Relaxed structures from a DFT study of these cases, among others:
- the reaction ZnBr* + F* + HBr(g) → ZnBr2* + HF(g) at the added Zn atom (originally bonded to 5 F) on ZnF2(110) with one added ZnF2 unit
- the reaction ZnBr2* → ZnBr2(g) at the added Zn atom (originally bonded to 5 F) on ZnF2(110) with one added ZnF2 unit
- the reaction Zn* + 2 F* → ZnF2(g) at the added Zn atom (originally bonded to 5 F) on ZnF2(110) with one added ZnF2 unit
- the reaction Zn* + 2 F* + 2 HBr(g) → ZnBr2(g) + 2 HF(g) at the added Zn atom (originally bonded to 5 F) on ZnF2(110) with one added ZnF2 unit
- the etch reaction ZnF2(s) + 2 HBr(g) → ZnBr2(g) + 2 HF(g) of bulk ZnF2 (P42/mnm)
- the reaction ZnBr* + F* + SiBr4(g) → ZnBr2* + SiFBr3(g) at the added Zn atom (originally bonded to 5 F) on ZnF2(110) with one added ZnF2 unit
- the reaction Zn* + 2 F* + 2 SiBr4(g) → ZnBr2(g) + 2 SiFBr3(g) at the added Zn atom (originally bonded to 5 F) on ZnF2(110) with one added ZnF2 unit
- the added Zn atom (originally bonded to 5 F) carrying 1 Br (the surface has 1 F fewer) on ZnF2(110) with one added ZnF2 unit

They can include metastable forms and reference structures, such as a clean host or a free molecule. Learned potentials proposed many of the starting structures, and made any amorphous part.

A slab (Br2F96Zn49), relaxed in r2SCAN+rVV10 with the first 40 atoms held:
147
Lattice="13.2354 0 0 6.6177 12.4841 0 0 0 30" pbc="T T F"
F 0.038 0 6
F 6.654 0 6
F 6.655 3.121 6
F 13.273 3.121 6
F 6.655 6.242 6
F 13.272 6.242 6
F 6.656 9.364 6
F 13.272 9.363 6
F 4.474 1.561 6.997
F 11.092 1.561 6.997
F 4.474 4.682 6.997
F 11.091 4.682 6.997
F 4.474 7.803 6.997
F 11.091 7.803 6.997
F 11.091 10.924 6.997
F 17.709 10.924 6.997
Zn 6.56 1.561 7.133
Zn 13.178 1.561 7.133
Zn 6.56 4.682 7.133
Zn 13.178 4.682 7.133
Zn 6.56 7.803 7.133
Zn 13.178 7.803 7.133
Zn 6.56 10.924 7.133
Zn 13.178 10.924 7.133
F 2.024 1.561 7.246
F 8.642 1.561 7.245
F 8.642 4.682 7.246
F 15.259 4.682 7.246
F 8.642 7.803 7.246
F 15.259 7.803 7.245
F 8.642 10.924 7.246
F 15.259 10.924 7.246
Zn 3.267 0 7.312
Zn 9.885 0 7.311
Zn 3.267 3.121 7.311
Zn 9.884 3.121 7.311
Zn 9.884 6.242 7.312
Zn 16.502 6.242 7.311
Zn 9.884 9.363 7.312
Zn 16.502 9.363 7.311
F 13.076 6.258 8.544
F 13.077 9.348 8.544
F 13.081 -0.001 8.556
F 6.464 3.123 8.556
F 13.082 3.131 8.557
F 6.464 6.245 8.56
F 6.465 9.361 8.56
F 13.082 12.476 8.557
F 10.017 -0.001 9.26
F 3.4 3.123 9.26
F 10.015 3.153 9.262
F 3.369 6.247 9.266
F 10.025 6.274 9.295
F 10.025 9.332 9.295
F 16.604 9.359 9.266
F 10.016 12.453 9.262
F 1.316 1.562 10.421
F 7.934 1.559 10.422
F 14.556 4.68 10.423
F 14.556 10.926 10.424
Zn 3.305 1.559 10.528
Zn 9.923 1.563 10.528
F 7.933 4.688 10.465
Zn 13.221 6.22 10.505
F 7.936 7.803 10.498
F 14.54 7.803 10.511
Zn 13.221 9.386 10.506
F 7.933 10.918 10.465
Zn 6.615 0.012 10.564
Zn 6.616 3.123 10.557
Zn 13.233 3.11 10.564
Zn 3.306 4.679 10.556
F 5.284 4.678 10.647
Zn 9.921 4.709 10.604
Zn 6.611 6.244 10.56
F 5.281 7.803 10.643
Zn 16.54 7.803 10.555
Zn 6.612 9.362 10.56
Zn 9.921 10.897 10.603
Zn 16.541 10.927 10.556
F 18.519 10.928 10.647
Zn 19.851 12.483 10.557
F 5.292 1.561 10.655
F 11.909 1.562 10.655
F 11.921 4.677 10.665
Zn 9.924 7.803 10.684
F 11.921 10.929 10.666
F 11.945 7.803 10.756
F 3.21 0.038 11.819
F 9.826 3.084 11.819
F 3.206 3.128 11.853
F 9.867 6.222 11.94
F 16.468 6.243 11.861
F 9.864 9.383 11.939
F 16.467 9.364 11.861
F 16.442 12.478 11.854
F 13.454 6.145 12.529
F 13.455 9.46 12.532
F 0.088 0.027 12.552
F 6.805 0.021 12.566
F 6.708 3.096 12.553
F 13.423 3.101 12.566
F 6.653 6.227 12.555
F 6.653 9.379 12.554
Zn 13.412 7.801 13.588
F 11.268 4.617 13.69
F 11.268 10.987 13.687
Zn 3.382 0.039 13.769
Zn 3.302 3.138 13.806
Zn 9.997 3.082 13.77
Zn 3.401 6.237 13.806
F 11.307 7.804 13.783
Zn 16.633 9.369 13.805
Zn 16.54 12.468 13.807
F 11.208 1.533 13.895
F 4.591 1.59 13.895
F 8.716 4.553 13.947
F 4.569 4.657 13.936
F 8.737 7.802 13.892
F 17.804 10.947 13.937
F 8.715 11.055 13.942
Zn 6.667 1.549 14.001
Zn 13.285 1.572 13.999
Zn 6.669 4.653 13.977
Zn 13.258 4.685 13.999
Zn 9.91 6.177 13.985
F 4.599 7.804 13.984
Zn 6.704 7.802 13.981
F 15.384 7.803 14.031
Zn 9.906 9.429 13.983
Zn 13.257 10.921 13.998
Zn 6.669 10.952 13.977
F 8.748 1.529 14.133
F 2.131 1.591 14.131
F 15.335 4.743 14.146
F 15.334 10.864 14.147
F 13.195 0.019 15.134
F 6.581 3.102 15.135
F 13.202 3.158 15.145
F 6.648 6.224 15.104
F 13.167 6.458 15.106
F 13.166 9.146 15.111
F 6.652 9.381 15.103
F 13.197 12.446 15.145
Zn 11.768 7.809 15.887
Br 10.318 5.967 16.421
Br 10.312 9.649 16.418

A slab (Br2F96Zn49), relaxed in r2SCAN+rVV10 with the first 40 atoms held:
147
Lattice="13.2354 0 0 6.6177 12.4841 0 0 0 30" pbc="T T F"
F 0.038 0 6
F 6.654 0 6
F 6.655 3.121 6
F 13.273 3.121 6
F 6.655 6.242 6
F 13.272 6.242 6
F 6.656 9.364 6
F 13.272 9.363 6
F 4.474 1.561 6.997
F 11.092 1.561 6.997
F 4.474 4.682 6.997
F 11.091 4.682 6.997
F 4.474 7.803 6.997
F 11.091 7.803 6.997
F 11.091 10.924 6.997
F 17.709 10.924 6.997
Zn 6.56 1.561 7.133
Zn 13.178 1.561 7.133
Zn 6.56 4.682 7.133
Zn 13.178 4.682 7.133
Zn 6.56 7.803 7.133
Zn 13.178 7.803 7.133
Zn 6.56 10.924 7.133
Zn 13.178 10.924 7.133
F 2.024 1.561 7.246
F 8.642 1.561 7.245
F 8.642 4.682 7.246
F 15.259 4.682 7.246
F 8.642 7.803 7.246
F 15.259 7.803 7.245
F 8.642 10.924 7.246
F 15.259 10.924 7.246
Zn 3.267 0 7.312
Zn 9.885 0 7.311
Zn 3.267 3.121 7.311
Zn 9.884 3.121 7.311
Zn 9.884 6.242 7.312
Zn 16.502 6.242 7.311
Zn 9.884 9.363 7.312
Zn 16.502 9.363 7.311
F 13.081 6.25 8.541
F 13.084 9.355 8.543
F 13.078 0.005 8.556
F 6.466 3.118 8.561
F 13.08 3.123 8.555
F 6.463 6.243 8.56
F 6.463 9.36 8.557
F 13.079 12.482 8.562
F 3.405 0.009 9.261
F 10.012 0.006 9.266
F 3.396 3.114 9.267
F 10.008 3.141 9.272
F 3.371 6.25 9.269
F 10.023 6.258 9.289
F 10.03 9.32 9.269
F 16.607 9.36 9.269
F 1.321 1.555 10.447
F 14.558 4.668 10.422
F 7.927 10.928 10.423
F 14.556 10.934 10.428
F 7.933 1.56 10.452
F 7.931 4.686 10.461
Zn 13.226 6.22 10.503
F 7.938 7.797 10.489
F 14.542 7.808 10.503
Zn 13.228 9.387 10.511
Zn 9.918 10.919 10.513
Zn 6.613 0.01 10.57
Zn 3.306 1.562 10.573
Zn 9.921 1.567 10.554
Zn 6.616 3.125 10.565
Zn 13.23 3.107 10.552
Zn 3.307 4.679 10.558
F 5.285 4.675 10.65
Zn 9.919 4.702 10.607
Zn 6.61 6.242 10.562
Zn 16.541 7.805 10.57
Zn 6.616 9.362 10.555
Zn 16.542 10.929 10.561
F 18.52 10.929 10.649
Zn 19.845 12.48 10.561
F 5.292 1.564 10.681
F 11.908 1.555 10.668
F 11.918 4.671 10.661
F 5.285 7.805 10.65
Zn 9.929 7.773 10.666
F 11.942 7.806 10.705
F 11.916 10.93 10.655
F 9.822 9.423 11.825
F 9.845 12.475 11.847
F 3.215 3.128 11.87
F 9.841 3.104 11.859
F 9.859 6.199 11.944
F 16.467 6.237 11.864
F 16.469 9.371 11.867
F 16.441 12.481 11.866
F 13.437 6.14 12.506
F 6.666 9.39 12.55
F 13.44 9.481 12.535
F 6.753 -0.001 12.58
F 6.747 3.117 12.566
F 13.384 3.089 12.556
F 6.656 6.224 12.559
F 6.75 12.479 12.563
F 11.284 7.86 13.499
Zn 13.302 7.802 13.603
Zn 3.352 3.119 13.825
Zn 9.972 3.128 13.811
Zn 3.351 6.236 13.82
F 8.712 7.851 13.83
Zn 9.972 9.352 13.792
Zn 16.595 9.363 13.825
Zn 9.955 12.476 13.799
Zn 16.553 12.481 13.821
F 4.587 1.538 13.903
F 11.201 1.561 13.91
F 4.578 4.671 13.944
F 11.257 4.668 13.879
F 11.224 10.909 13.927
F 17.796 10.943 13.928
Zn 6.666 1.545 14.003
Zn 13.281 1.55 14.004
Zn 13.288 4.64 13.956
Zn 6.695 4.674 13.999
Zn 10.015 6.287 14.029
F 4.561 7.795 13.978
Zn 6.672 7.799 13.971
F 15.321 7.809 13.998
Zn 6.668 10.92 13.991
Zn 13.272 10.909 14.029
F 8.746 1.548 14.12
F 2.135 1.569 14.109
F 8.774 4.661 14.105
F 15.349 4.698 14.123
F 8.761 10.928 14.099
F 15.333 10.881 14.158
F 13.201 6.363 15.04
F 6.579 3.106 15.127
F 13.228 3.129 15.136
F 6.661 6.245 15.117
F 13.045 9.156 15.101
F 6.597 9.356 15.112
F 19.834 12.477 15.131
F 13.212 12.451 15.154
Br 10.337 7.147 16.382
Zn 12.667 7.645 16.533
Br 14.26 7.876 18.092

A slab (Br2F96Zn49), relaxed in r2SCAN+rVV10 with the first 40 atoms held:
147
Lattice="13.2354 0 0 6.6177 12.4841 0 0 0 30" pbc="T T F"
F 0.038 0 6
F 6.654 0 6
F 6.655 3.121 6
F 13.273 3.121 6
F 6.655 6.242 6
F 13.272 6.242 6
F 6.656 9.364 6
F 13.272 9.363 6
F 4.474 1.561 6.997
F 11.092 1.561 6.997
F 4.474 4.682 6.997
F 11.091 4.682 6.997
F 4.474 7.803 6.997
F 11.091 7.803 6.997
F 11.091 10.924 6.997
F 17.709 10.924 6.997
Zn 6.56 1.561 7.133
Zn 13.178 1.561 7.133
Zn 6.56 4.682 7.133
Zn 13.178 4.682 7.133
Zn 6.56 7.803 7.133
Zn 13.178 7.803 7.133
Zn 6.56 10.924 7.133
Zn 13.178 10.924 7.133
F 2.024 1.561 7.246
F 8.642 1.561 7.245
F 8.642 4.682 7.246
F 15.259 4.682 7.246
F 8.642 7.803 7.246
F 15.259 7.803 7.245
F 8.642 10.924 7.246
F 15.259 10.924 7.246
Zn 3.267 0 7.312
Zn 9.885 0 7.311
Zn 3.267 3.121 7.311
Zn 9.884 3.121 7.311
Zn 9.884 6.242 7.312
Zn 16.502 6.242 7.311
Zn 9.884 9.363 7.312
Zn 16.502 9.363 7.311
F 13.081 6.25 8.541
F 13.084 9.356 8.543
F 13.078 0.005 8.556
F 6.466 3.118 8.561
F 13.08 3.123 8.555
F 6.463 6.243 8.56
F 6.463 9.36 8.557
F 13.079 12.482 8.562
F 3.405 0.009 9.261
F 10.013 0.006 9.266
F 3.396 3.114 9.267
F 10.008 3.141 9.272
F 3.372 6.25 9.268
F 10.023 6.257 9.289
F 10.03 9.319 9.269
F 16.608 9.36 9.269
F 1.321 1.554 10.447
F 14.558 4.668 10.42
F 7.928 10.928 10.423
F 14.557 10.934 10.428
F 7.934 1.56 10.452
F 7.932 4.686 10.461
Zn 13.227 6.22 10.502
F 7.938 7.797 10.489
F 14.543 7.808 10.503
Zn 13.228 9.387 10.51
Zn 9.919 10.919 10.513
Zn 6.613 0.01 10.571
Zn 3.307 1.562 10.573
Zn 9.921 1.567 10.554
Zn 6.616 3.125 10.565
Zn 13.231 3.107 10.552
Zn 3.307 4.679 10.557
F 5.285 4.675 10.65
Zn 9.919 4.702 10.608
Zn 6.61 6.242 10.562
Zn 16.541 7.805 10.57
Zn 6.616 9.362 10.555
Zn 16.542 10.929 10.562
F 18.521 10.929 10.65
Zn 19.846 12.48 10.56
F 5.292 1.564 10.681
F 11.909 1.555 10.668
F 11.919 4.671 10.661
F 5.286 7.805 10.651
Zn 9.929 7.773 10.666
F 11.943 7.805 10.705
F 11.916 10.93 10.655
F 9.823 9.423 11.825
F 9.846 12.475 11.847
F 3.215 3.128 11.87
F 9.842 3.104 11.859
F 9.86 6.2 11.945
F 16.467 6.236 11.863
F 16.47 9.371 11.867
F 16.442 12.481 11.865
F 13.439 6.14 12.505
F 6.668 9.39 12.55
F 13.44 9.481 12.534
F 6.753 0 12.58
F 6.748 3.117 12.566
F 13.386 3.09 12.556
F 6.658 6.224 12.559
F 6.749 12.48 12.564
F 11.284 7.86 13.501
Zn 13.304 7.802 13.603
Zn 3.351 3.119 13.825
Zn 9.973 3.128 13.811
Zn 3.353 6.236 13.82
F 8.714 7.852 13.833
Zn 9.973 9.353 13.791
Zn 16.596 9.362 13.825
Zn 9.956 12.477 13.799
Zn 16.553 12.481 13.821
F 4.587 1.539 13.904
F 11.202 1.56 13.91
F 4.579 4.67 13.94
F 11.258 4.667 13.879
F 11.225 10.909 13.929
F 17.796 10.943 13.929
Zn 6.667 1.545 14.002
Zn 13.281 1.549 14.004
Zn 13.29 4.64 13.956
Zn 6.696 4.674 13.999
Zn 10.017 6.286 14.029
F 4.562 7.794 13.976
Zn 6.674 7.799 13.971
F 15.323 7.809 13.997
Zn 6.668 10.92 13.991
Zn 13.273 10.908 14.03
F 8.747 1.549 14.12
F 2.135 1.569 14.108
F 8.776 4.662 14.105
F 15.35 4.7 14.127
F 8.761 10.928 14.098
F 15.333 10.882 14.157
F 13.201 6.361 15.037
F 6.58 3.106 15.126
F 13.229 3.129 15.136
F 6.66 6.245 15.117
F 13.047 9.156 15.1
F 6.597 9.355 15.112
F 19.836 12.476 15.132
F 13.213 12.451 15.154
Br 10.342 7.144 16.385
Zn 12.67 7.643 16.532
Br 14.277 7.87 18.078

A slab (Br2F96Zn49), relaxed in r2SCAN+rVV10 with the first 40 atoms held:
147
Lattice="13.2354 0 0 6.6177 12.4841 0 0 0 30" pbc="T T F"
F 0.038 0 6
F 6.654 0 6
F 6.655 3.121 6
F 13.273 3.121 6
F 6.655 6.242 6
F 13.272 6.242 6
F 6.656 9.364 6
F 13.272 9.363 6
F 4.474 1.561 6.997
F 11.092 1.561 6.997
F 4.474 4.682 6.997
F 11.091 4.682 6.997
F 4.474 7.803 6.997
F 11.091 7.803 6.997
F 11.091 10.924 6.997
F 17.709 10.924 6.997
Zn 6.56 1.561 7.133
Zn 13.178 1.561 7.133
Zn 6.56 4.682 7.133
Zn 13.178 4.682 7.133
Zn 6.56 7.803 7.133
Zn 13.178 7.803 7.133
Zn 6.56 10.924 7.133
Zn 13.178 10.924 7.133
F 2.024 1.561 7.246
F 8.642 1.561 7.245
F 8.642 4.682 7.246
F 15.259 4.682 7.246
F 8.642 7.803 7.246
F 15.259 7.803 7.245
F 8.642 10.924 7.246
F 15.259 10.924 7.246
Zn 3.267 0 7.312
Zn 9.885 0 7.311
Zn 3.267 3.121 7.311
Zn 9.884 3.121 7.311
Zn 9.884 6.242 7.312
Zn 16.502 6.242 7.311
Zn 9.884 9.363 7.312
Zn 16.502 9.363 7.311
F 13.088 0.001 8.554
F 6.463 3.124 8.554
F 13.087 3.136 8.558
F 6.47 6.244 8.559
F 13.087 6.248 8.564
F 13.082 9.346 8.55
F 6.468 9.361 8.559
F 13.085 12.479 8.552
F 10.011 0.002 9.258
F 3.373 3.129 9.261
F 10.025 3.149 9.261
F 3.357 6.242 9.266
F 10.016 6.271 9.291
F 10.015 9.335 9.292
F 16.598 9.357 9.265
F 10.004 12.454 9.261
F 1.312 1.563 10.43
F 7.933 1.566 10.431
F 14.555 10.928 10.423
Zn 3.302 1.556 10.526
Zn 9.92 1.562 10.535
F 7.931 4.684 10.469
F 14.539 4.698 10.502
F 7.932 7.804 10.508
F 14.536 7.785 10.524
Zn 13.219 9.38 10.519
F 7.932 10.911 10.477
Zn 6.613 0.01 10.557
F 5.287 1.56 10.637
F 11.908 1.556 10.643
Zn 6.607 3.123 10.556
Zn 13.223 3.11 10.552
Zn 3.299 4.68 10.559
F 5.279 4.677 10.634
Zn 9.92 4.701 10.584
Zn 6.607 6.241 10.56
Zn 13.213 6.234 10.559
F 5.277 7.798 10.629
Zn 16.534 7.803 10.555
Zn 6.601 9.361 10.559
Zn 9.922 10.896 10.605
F 11.917 10.934 10.649
Zn 16.537 10.928 10.553
F 18.517 10.931 10.632
Zn 6.617 12.479 10.555
F 11.923 4.688 10.697
Zn 9.918 7.811 10.672
F 11.932 7.793 10.741
F 3.207 0.034 11.819
F 3.217 3.122 11.847
F 9.849 3.092 11.823
F 16.446 12.481 11.849
F 9.872 6.216 11.916
F 16.476 6.243 11.857
F 9.908 9.384 11.941
F 16.477 9.365 11.852
F 13.42 9.442 12.513
F 0.086 0.012 12.554
F 6.779 0.025 12.558
F 6.677 3.101 12.553
F 13.378 3.078 12.554
F 6.64 6.22 12.553
F 6.617 9.376 12.553
F 13.366 6.21 12.681
Zn 3.351 0.034 13.77
Zn 3.32 3.127 13.799
Zn 9.986 3.076 13.78
F 11.236 4.613 13.798
Zn 3.361 6.241 13.801
F 8.704 7.843 13.816
Zn 13.349 7.885 13.767
Zn 16.62 9.375 13.8
F 11.231 10.997 13.757
Zn 16.538 12.469 13.804
F 11.202 1.521 13.904
F 4.579 1.582 13.89
F 8.684 4.532 13.943
Zn 9.817 6.175 13.914
F 11.295 7.779 13.896
F 17.807 10.943 13.929
Zn 13.278 1.518 13.999
Zn 6.657 1.572 13.998
Zn 13.237 4.598 13.952
F 4.549 4.675 13.962
Zn 6.644 4.662 13.989
F 4.573 7.798 13.993
Zn 6.68 7.803 13.98
F 15.358 7.816 14.002
Zn 9.923 9.419 13.996
Zn 6.659 10.923 13.983
F 8.702 11.028 13.957
Zn 13.254 10.967 13.986
F 8.738 1.537 14.111
F 2.121 1.584 14.111
F 15.318 4.708 14.07
F 15.345 10.887 14.117
F 6.588 0.011 15.145
F 6.544 3.115 15.142
F 13.215 3.09 15.137
F 6.659 6.234 15.106
F 13.156 9.328 15.074
F 6.627 9.363 15.12
F 19.819 12.464 15.15
F 10.111 6.238 15.808
Br 13.384 6.307 16.014
Zn 11.413 7.613 16.083
Br 10.164 9.519 16.501
